{"formula": "gas-phase dissociative ionization e⁻ + ZnCl(NEtMe) → ZnCl + NEtMe⁺ (rearranged) + 2 e⁻", "xc": "B2GP-PLYP-D3(BJ)//ωB97X-D3(BJ)", "remark": "not checked against measurements", "reaction threshold energy from thermochemistry at 0 K [eV]": 8.08}
{"formula": "the gas-phase dissociative electron attachment e⁻ + YI2(OH) → YI(OH) + I⁻", "xc": "CCSD(T)//ωB97X-D3(BJ)", "remark": "not checked against measurements", "reaction threshold energy from thermochemistry at 0 K [eV]": 0.94}
{"formula": "the gas-phase dissociative electron attachment e⁻ + TiCp(OH) → Ti(OH)⁻ + Cp", "xc": "ωB97M-V//ωB97X-D3(BJ)", "remark": "not checked against measurements", "reaction threshold energy from thermochemistry at 0 K [eV]": 3.73}
{"formula": "O-loss channel forming CrOCl(NH2)⁻ in DEA to gaseous CrO2Cl(NH2)", "xc": "PBE0-D3(BJ)//ωB97X-D3(BJ)", "remark": "not checked against measurements; the double hybrid and the other functionals disagree", "reaction threshold energy from thermochemistry at 0 K [eV]": 1.97}
{"formula": "dissociative electron capture by gaseous HNiPr2 to form the CH3CHNHCH(CH3)2⁻ anion and neutral CH3", "case": "parent molecule: diisopropylamine", "xc": "ωB97M-V//ωB97X-D3(BJ)", "remark": "not checked against measurements", "reaction threshold energy from thermochemistry at 0 K [eV]": 3.79}
{"formula": "gas-phase dissociative electron attachment e⁻ + GaH2Ph → GaHPh⁻ + H", "xc": "B2GP-PLYP-D3(BJ)//ωB97X-D3(BJ)", "remark": "not checked against measurements", "reaction threshold energy from thermochemistry at 0 K [eV]": 2.11}
{"formula": "the gas-phase dissociative electron attachment e⁻ + Mo(EtCp)(CO) → Mo(CO)⁻ + EtCp", "xc": "PBE0-D3(BJ)//ωB97X-D3(BJ)", "remark": "not checked against measurements; a ground state's spin is unsure", "reaction threshold energy from thermochemistry at 0 K [eV]": 3.24}
{"formula": "gas-phase dissociative electron attachment e⁻ + InMe(NHtBu) → InMe⁻ + NHtBu", "xc": "B2GP-PLYP-D3(BJ)//ωB97X-D3(BJ)", "remark": "not checked against measurements", "reaction threshold energy from thermochemistry at 0 K [eV]": 1.28}
{"formula": "Br-loss channel forming SnBr⁻ in DEA to gaseous SnBr2", "xc": "PBE0-D3(BJ)//ωB97X-D3(BJ)", "remark": "not checked against measurements", "reaction threshold energy from thermochemistry at 0 K [eV]": 1.93}
{"formula": "O-loss channel forming WOI⁻ in DEA to gaseous WO2I", "xc": "PBE0-D3(BJ)//ωB97X-D3(BJ)", "remark": "not checked against measurements; a ground state's spin is unsure", "reaction threshold energy from thermochemistry at 0 K [eV]": 5.22}
{"formula": "process RhBr(CO)3(g) + e⁻ → Rh(CO)3(g) + Br⁺(g) + 2e⁻", "xc": "r2SCAN-D4//ωB97X-D3(BJ)", "remark": "not checked against measurements", "reaction threshold energy from thermochemistry at 0 K [eV]": 15.03}
{"formula": "gas-phase dissociative ionization e⁻ + Sb(iPr)Cl2 → Sb(iPr)Cl⁺ + Cl + 2 e⁻", "xc": "CCSD(T)//ωB97X-D3(BJ)", "remark": "not checked against measurements", "reaction threshold energy from thermochemistry at 0 K [eV]": 11.18}
{"formula": "gas-phase dissociative ionization e⁻ + PH(tBu) → P(tBu) + H⁺ + 2 e⁻", "xc": "ωB97M-V//ωB97X-D3(BJ)", "remark": "not checked against measurements", "reaction threshold energy from thermochemistry at 0 K [eV]": 16.73}
{"formula": "the gas-phase ion-pair formation e⁻ + RhCp(CNMe) → Rh(CNMe)⁺ + Cp⁻ + e⁻", "case": "CNMe: methyl isocyanide", "xc": "B2GP-PLYP-D3(BJ)//ωB97X-D3(BJ)", "remark": "not checked against measurements; a ground state's spin is unsure", "reaction threshold energy from thermochemistry at 0 K [eV]": 7.79}
{"formula": "reaction Ru(CO)2(N2)(g) + e⁻ → Ru(CO)2⁺(g) + N2(g) + 2e⁻", "xc": "ωB97M-V//ωB97X-D3(BJ)", "remark": "not checked against measurements; unsure, as CCSD(T) disagrees", "reaction threshold energy from thermochemistry at 0 K [eV]": 7.98}
{"formula": "the gas-phase dissociative electron attachment e⁻ + InMe(SH) → InMe⁻ + SH", "xc": "r2SCAN-D4//ωB97X-D3(BJ)", "remark": "not checked against measurements", "reaction threshold energy from thermochemistry at 0 K [eV]": 1.69}